transition-state theory on PBEsol with r2SCAN+rVV10's prefactor predicts that Hf/Ir(111) (single adatom, B step, triangular microfacet) (remark: the same calculation in r2SCAN+rVV10 missed its lab check on barriers) has a rate per path of descending the step by a hop (25 °C) of 0.0013 s⁻¹, a rate per path of descending the step by a hop (100 °C) of 1.5 s⁻¹, a rate per path of descending the step by a hop (250 °C) of 4400 s⁻¹ and a rate per path of descending the step by a hop (400 °C) of 370000 s⁻¹.

DFT-r2SCAN gives an O atom (bonded to 1 Ga and 2 Zn; 3.07 Å from the defect) at an O vacancy with one H 2.2 Å away (charge -1; as H on metal; the missing O was bonded to 3 Ga; the metals nearest to the vacant site are Ga at 1.6 Å, Ga at 1.6 Å, Ga at 2.5 Å, Ga at 3.2 Å and Ga at 3.3 Å) in amorphous multicomponent oxide with In, Ga and Zn cations in a mole ratio of 1:3:2 (remark: not checked against measurements; a learned potential made the glass; metals trap two of the electrons, and in HSE06 such forms are almost never as stable as charge +1; without the cell's charged background, about 0.2 eV higher per unit of positive charge; with the core hole its sign may differ) an initial-state O 1s binding-energy shift (relative to its element's mean in the defect-free film) of -0.27 eV and an initial-state O 1s binding-energy shift (relative to the same atom without the defect) of 0.01 eV.

PBE0-D3(BJ)//ωB97X-D3(BJ) predicts that the gas-phase abstraction Ni(EtCp)2 + CH3 → Ni(cyclo[C(CHCH3)CHCHCHCH])(EtCp) + CH4 (remark: the same calculation in ωB97M-V missed its lab check on activation energies; spin-contaminated; part of the path wasn't followed, so the barrier may be higher) has an activation enthalpy at 298 K (from separated reactants, doublet path) of 10.8 kJ/mol.

rev-vdW-DF2//r2SCAN+rVV10 predicts that the reaction Ga* + F* + Ga(NMe2)3(g) → Ga(NMe2)* + GaF(NMe2)2(g) at the added Ga atom (originally bonded to 6 F) on GaF3(01-12) with a single GaF3 unit added (2.01 nm² surface cell) (remark: not checked against measurements; a state may be metastable) has a reaction energy of the ligand's uptake of -1.14 eV.

DFT-HSE06 gives silver on the indium site in bixbyite In2O3 (charge +1, spin 1/2, on the In site with 6 O at a mean 2.18 Å, about Ci symmetry, nucleus: In with 6 O at 2.13 to 2.22 Å, 3.87 Å from the atom with the most spin, mean of 2 alike) a net spin on the atom (in its Voronoi cell) of 0.000 electrons, a net s spin on the atom (in its PAW sphere) of -0.002 electrons, a net p spin on the atom (in its PAW sphere) of -0.001 electrons and a net d spin on the atom (in its PAW sphere) of 0.002 electrons.

optB88-vdW predicts that hexagonal WS2 (P6_3/mmc) (2H, (0001)[1-100] shear, all other stress components relaxed) (remark: the same calculation in r2SCAN+rVV10 missed its lab check; the crystal gives way abruptly) has an ideal shear strength (first peak of the true stress) of 0.49 GPa.

rev-vdW-DF2 predicts that the band of the antisymmetric Rh-N stretch of NH2 bonded to two Rh (2 modes per cell) at the reacting site after the step N2H4 → NH2* + NH2* (N2H4 dissociates at its N-N bond) on Rh(111) with no preadsorbed species (cell area 1.0 nm²) (remark: such values missed their lab check in r2SCAN+rVV10; the product may have lower forms) has a harmonic wavenumber (intensity-weighted mean) of 354 cm-1.

PBEsol on HSE06 geometries gives magnesium on the germanium site in alpha-quartz GeO2 (charge -1, spin 1/2, about C2 symmetry, nucleus: O with 2 Ge at 1.74 to 1.75 Å, 2.93 Å from the atom with the most spin, mean of 2 alike) an isotropic ¹⁷O hyperfine coupling a of 1.00 MHz, an axial ¹⁷O hyperfine coupling b (A∥ = a + 2b) of -4.20 MHz, a quadrupole coupling eQVzz/h of ¹⁷O of -7.44 MHz and a net spin on the atom (in its Voronoi cell) of 0.025 electrons.